Calculated properties

## an O vacancy with added H near the interface of orthorhombic HfO2(100) on amorphous SiO2, 0.3 Å into the orthorhombic HfO2 from interface 1
HISS results
remark: one site in one model; includes a wider rearrangement of the stack; the same calculation in HSE06 missed its lab check
trap level E_t(+1/-1) referenced to E_V of orthorhombic HfO2: 4.95 eV

## single oxygen vacancy near the interface between (100)-oriented orthorhombic HfO2 and the amorphous Al2O3 beneath it, 2.1 Å into the orthorhombic HfO2 from interface 2, at a site bonded to 3 Hf
r²SCAN results
remark: one site in one model; the same calculation in HSE06 missed its lab check
trap level E_t(+2/+1) referenced to E_V of orthorhombic HfO2: 2.81 eV
trap level E_t(+1/0) referenced to E_V of orthorhombic HfO2: 3.21 eV
trap level E_t(0/-2) referenced to E_V of orthorhombic HfO2: 4.43 eV